A Cr substitutional on Si in α-quartz silica (space group P3<sub>2</sub>21) (charge 0, spin 1, about C2 symmetry, nucleus: O with 2 Si at 1.61 to 1.62 Å, 3.53 Å from the atom with the most spin, mean of 2 alike) was studied in PBEsol on HSE06 geometries, where its ¹⁷O isotropic hyperfine coupling constant equals -0.82 MHz, its ¹⁷O anisotropic HFCC A<sub>aniso</sub> (A∥ = A<sub>iso</sub> + 2A_aniso) equals -0.30 MHz, its ¹⁷O quadrupolar coupling constant C<sub>Q</sub> equals -5.16 MHz and its net unpaired spin inside the atomic Voronoi polyhedron equals 0.001 electrons. O vacancy in a-Ga<sub>2</sub>O<sub>3</sub> (average over sites) was studied in HISS (remark: a learned potential made the glass; not checked against measurements), where its lowest one-hop vacancy diffusion barrier, q = +2 equals 0.62 eV.